{"compound": "MgRhZr2", "space_group": "P4mm, no. 99", "system": "neutral rhodium vacancy (V_Rh), 32-atom cell, from the pure elements", "method": "DFT (PBEsol)", "defect formation energy [eV]": 2.09}
{"compound": "NbMoCr4", "space_group": "F-43m", "system": "Re substituting for Mo, 1 in 4", "method": "DFT (r2SCAN)", "density of states within about 0.4 eV of the Fermi level [states/eV per atom]": 1.213}
{"compound": "CaNi4AsP2", "space_group": "P4/mmm", "system": "S substituting for P, 1 in 8", "method": "DFT (PBEsol)", "substitution energy [eV]": 0.33}
{"compound": "Co3SiTi2", "space_group": "P63/mmc, no. 194", "method": "r²SCAN+rVV10", "density of states within about 0.4 eV of the Fermi level [states/eV per atom]": 0.955}
{"compound": "Sc4Zr(110) surface", "space_group": "I4/m, no. 87", "system": "10.1 Å film", "method": "PET-OMAD-S (machine-learned potential)", "surface energy [J/m2]": 1.34}
{"compound": "IrMgRuTa(110) surface", "space_group": "F-43m, no. 216", "system": "15.4 Å film", "method": "HISS", "calculated band gap [eV]": 0.00}
{"compound": "AuI6Tl", "space_group": "C2/m, no. 12", "method": "DFT (r2SCAN)", "shortest distance between two atoms [Å]": 2.578}
{"compound": "AuBr6Cs2Mn(100) surface", "space_group": "I4/mmm, no. 139", "system": "15.4 Å film", "method": "DFT (PBEsol)", "net moment [μB/atom]": 0.40}
{"compound": "Ag2S3Te", "space_group": "Cc, no. 9", "system": "substitutional manganese impurity at the silver site (Mn_Ag) (site 1 of 2), 1 in 12", "method": "r²SCAN+rVV10", "net spin moment of the cell [μB]": 4, "largest spin moment on one atom [μB]": 4.218}
{"compound": "Al7AuLa2", "space_group": "P4mm, no. 99", "system": "neutral lanthanum vacancy (V_La) (next to 16 Al), 40-atom cell", "method": "hybrid DFT (HSE06)", "density of states within about 0.4 eV of the Fermi level [states/eV per atom]": 0.253}
{"compound": "La5Co2Sn", "space_group": "Fmmm", "system": "Ru substituting for Co, 1 in 8", "method": "DFT (PBEsol)", "substitution energy [eV]": -0.45}
{"compound": "AuC2SiV4(11-20) surface", "space_group": "P-6m2, no. 187", "system": "4.4 Å film", "method": "hybrid DFT (HSE06)", "calculated band gap [eV]": 0.00}
{"compound": "Al4N3P", "space_group": "Pm-3m, no. 221", "method": "DFT (PBEsol)", "volume [Å³/atom]": 10.4}
{"compound": "CaLa2Zn(001) surface", "space_group": "Immm, no. 71", "system": "12.3 Å film", "method": "HSEsol+SOC", "work function [eV]": 2.57}
{"compound": "Ti3Mo2Pt", "space_group": "Cmmm", "system": "(010) surface, 6.6 Å film", "method": "MACE-MPA-0 (machine-learned potential)", "surface energy [J/m2]": 1.94}
{"compound": "La3O6Zn", "space_group": "Cmc21, no. 36", "method": "DFT (r2SCAN)", "lattice constant a [Å]": 9.449, "lattice constant b [Å]": 11.80, "lattice constant c [Å]": 5.683}
{"compound": "Al6Ni3Pt", "space_group": "P3m1, no. 156", "method": "HISS", "density of states within about 0.2 eV of the Fermi level [states/eV per atom]": 0.177}
{"compound": "Co4Ga3Ge(110) surface", "space_group": "P4/mmm, no. 123", "system": "10.0 Å film", "method": "DFT (PBEsol)", "surface energy [J/m2]": 1.40}
{"compound": "BiLaO4", "system": "(001)-cut slab, about 10 Å thick (on the ordered crystal's own axes), with S for the outermost O", "method": "vdW-DF-cx", "ionization energy [eV]": 5.94}
{"compound": "Sc2FeCo3", "system": "(10-10) film, about 8 Å thick (on the ordered crystal's own axes), with Nb for the outermost Sc", "method": "AM05", "net moment [μB/atom]": 0.39}
{"compound": "Ir3W(001) surface", "space_group": "Pmmn, no. 59", "system": "9.6 Å film", "method": "DFT (r2SCAN)", "mean distance to the nearest neighbour [Å]": 2.660, "distance between the film's outermost nuclei [Å]": 7.757, "shortest distance between two atoms [Å]": 2.637}
{"compound": "L12 Cu3Pd(311) surface", "system": "4.4 Å film", "method": "HISS", "remark": "doubtful", "work function [eV]": 4.60}
{"compound": "Br2HK(11-20) surface", "space_group": "P63/mmc, no. 194", "system": "12.8 Å film", "method": "optPBE-vdW", "ionization energy [eV]": 6.47}
{"compound": "Sc2Se", "space_group": "P-3m1, no. 164", "system": "substitutional tellurium impurity at the selenium site (Te_Se), 1 in 9", "method": "DFT (r2SCAN)", "density of states within about 0.4 eV of the Fermi level [states/eV per atom]": 1.078}
{"compound": "RuIr", "space_group": "P-3m1", "system": "(10-10) surface, 7.0 Å film", "method": "DFT (r2SCAN)", "work function [eV]": 5.14}
{"compound": "La5CS4", "space_group": "I4/m", "system": "(110) surface, 19.3 Å film", "method": "hybrid DFT (HSE06)", "calculated band gap [eV]": 0.00}
{"compound": "BiSiTe3", "space_group": "P-31m, no. 162", "method": "DFT-LDA", "remark": "doubtful", "mean electron mass [m_e]": 0.11}
{"compound": "Fe4Hf5Nb", "space_group": "P4/mmm, no. 123", "method": "PET-OMat-S (machine-learned potential)", "shear modulus (Hill average) [GPa]": 70.25, "Young's modulus (Hill average) [GPa]": 183.4, "elastic constant C11 [GPa]": 286.8, "elastic constant C12 [GPa]": 99.09, "elastic constant C13 [GPa]": 97.72, "elastic constant C33 [GPa]": 252.1}
{"compound": "americium phosphide(110) surface", "space_group": "Fm-3m, no. 225", "system": "11.9 Å film", "method": "PBEsol+SOC", "work function [eV]": 3.25}
{"compound": "Bi5Sn2Sr4", "space_group": "P-1, no. 2", "system": "neutral tin vacancy (V_Sn), 33-atom cell, from the pure elements", "method": "r²SCAN+SOC", "remark": "doubtful: it includes the strain energy of another functional's geometry", "defect formation energy [eV]": 0.48}
{"compound": "CuInPt2", "space_group": "I4/mmm, no. 139", "system": "neutral indium vacancy (V_In), 32-atom cell", "method": "hybrid DFT (HSE06)", "density of states within about 0.4 eV of the Fermi level [states/eV per atom]": 0.257}
{"compound": "ScZnGa5", "space_group": "P4/mmm", "system": "neutral B interstitial, 28-atom cell, from the pure elements", "method": "PET-OMat-S (machine-learned potential)", "defect formation energy [eV]": 1.51}